According to r²SCAN, a Zn atom (bonded to 4 O; 3.45 Å from the defect) at interstitial H (charge -1; as H on metal; nearest metals Zn at 1.7 Å, Zn at 1.7 Å, Zn at 2.2 Å, Zn at 2.8 Å and Zn at 3.4 Å) in amorphous oxide of Ga and Zn in the atomic ratio 1:5 (remark: such values missed their lab check; a learned potential made the glass; usually not the lowest form at this charge; the sign means little, as η is near 1) has a ⁶⁷Zn NMR quadrupolar coupling parameter C_Q of 16.2 MHz and an asymmetry η_Q of the quadrupole coupling tensor of 0.95.
According to HSE06 on r2SCAN geometries, a Zn atom (bonded to 4 O; 2.89 Å from the defect) at an O vacancy with one H 3.4 Å away (charge -1; as H on metal; the missing O was bonded to 1 In, 1 Ga and 2 Zn; the metals nearest to the vacant site are In at 1.4 Å, In at 2.1 Å, In at 2.1 Å, Zn at 3.0 Å and Ga at 3.4 Å) in amorphous In-Ga-Zn oxide (In:Ga:Zn = 4:2:3) (remark: such values missed their lab check; a learned potential made the glass; metals trap two of the electrons, and in HSE06 such forms are almost never as stable as charge +1) has a ⁶⁷Zn NMR quadrupolar coupling parameter C_Q of 37.6 MHz.
According to r²SCAN, a Zn atom (bonded to 4 O; 3.88 Å from the defect) at an O vacancy holding two H (charge 0; as two H on metals; the missing O was bonded to 1 Ga and 3 Zn; nearest metals Ga at 1.7 Å, Zn at 2.2 Å, Zn at 2.4 Å, Zn at 2.5 Å and Zn at 3.3 Å) in amorphous oxide of Ga and Zn in the atomic ratio 1:2 (remark: such values missed their lab check; a learned potential made the glass; includes a lasting rearrangement of the glass; the sign means little, as η is near 1) has a ⁶⁷Zn NMR quadrupolar coupling parameter C_Q of -17.1 MHz and an asymmetry η_Q of the quadrupole coupling tensor of 0.95.
At the r²SCAN level, a Zn atom (bonded to 4 O; 3.74 Å from the defect) at an O vacancy holding two H (charge 0; as two H on metals; the missing O was bonded to 1 In and 3 Zn; nearest metals Zn at 1.9 Å, Zn at 2.0 Å, In at 2.1 Å, Zn at 2.7 Å and Zn at 2.9 Å) in amorphous oxide of In and Zn in the atomic ratio 1:2 (remark: such values missed their lab check; a learned potential made the glass) shows a ⁶⁷Zn NMR quadrupolar coupling parameter C_Q of 17.1 MHz and an asymmetry η_Q of the quadrupole coupling tensor of 0.12.
At the r²SCAN level, a Zn atom (bonded to 4 O; 3.50 Å from the defect) at an O vacancy (charge 0; the missing O was bonded to 3 In; nearest metals In at 1.5 Å, In at 2.2 Å, In at 2.6 Å, In at 3.5 Å and Zn at 3.5 Å) in a-In–Ga–Zn–O with cation ratio In:Ga:Zn = 5:1:6 (remark: such values missed their lab check; a learned potential made the glass; includes a lasting rearrangement of the glass) shows a ⁶⁷Zn NMR quadrupolar coupling parameter C_Q of 16.0 MHz and an asymmetry η_Q of the quadrupole coupling tensor of 0.47.
At the LAK on r2SCAN geometries level, a Zn atom (bonded to 5 O at 2.02 to 2.16 Å) in amorphous oxide of Ga and Zn in the atomic ratio 5:1 (melt-quench model no. 7, without defects) (remark: such values missed their lab check; a learned potential made the glass) shows a ⁶⁷Zn NMR quadrupolar coupling parameter C_Q of 26.0 MHz.
According to HSE06 on r2SCAN geometries, a Zn atom (bonded to 5 O; 3.58 Å from the defect) at an O vacancy holding one H (charge -1; as H on metal; the missing O was bonded to 1 In and 3 Zn; nearest metals In at 1.5 Å, Zn at 1.8 Å, Zn at 1.9 Å, Zn at 2.2 Å and In at 3.3 Å) in amorphous oxide of In and Zn in the atomic ratio 1:3 (remark: such values missed their lab check; a learned potential made the glass; it may ionize in a larger cell; metals trap two of the electrons, and in HSE06 such forms are almost never as stable as charge +1) has a ⁶⁷Zn NMR quadrupolar coupling parameter C_Q of -12.6 MHz.
At the r²SCAN level, a Zn atom (bonded to 4 O; 3.31 Å from the defect) at interstitial H (charge -1; as a hydroxyl; nearest metals Ga at 2.4 Å, Zn at 2.6 Å, Zn at 2.7 Å, Zn at 3.1 Å and Ga at 3.2 Å) in amorphous oxide of Ga and Zn in the atomic ratio 2:1 (remark: such values missed their lab check; a learned potential made the glass; metals trap two of the electrons) shows a ⁶⁷Zn NMR quadrupolar coupling parameter C_Q of -30.0 MHz and an asymmetry η_Q of the quadrupole coupling tensor of 0.36.